Simulation summary

orthorhombic HgSnSe (space group No. 67) (biaxially strained by -2% in the (001) plane) was studied in r²SCAN+rVV10, where its density of states within about 0.2 eV of the Fermi level equals 0.140 states/eV per atom, its energy relative to the unstrained cell equals 8.708 meV/atom and its mean in-plane stress, positive in tension equals -2.693 GPa.
Within MS-B86bl, tetragonal MoPt2Ag (space group No. 123) is found to have a density of states within about 0.2 eV of the Fermi level of 0.520 states/eV per atom and a mean Fermi velocity of 5.714 10⁵ m/s.
Within DFT-LDA, orthorhombic Ge2Sn4SiC (space group No. 38) (uniaxially strained by +1.6% along [100]) is found to have a density of states within about 0.2 eV of the Fermi level of 0.164 states/eV per atom, an energy relative to the unstrained cell of 1.753 meV/atom and a uniaxial stress, positive in tension of 1.439 GPa.
cubic ZrAl3 (space group No. 221) (12 GPa) was studied in r²SCAN+SOC, where its density of states within about 0.2 eV of the Fermi level equals 0.387 states/eV per atom.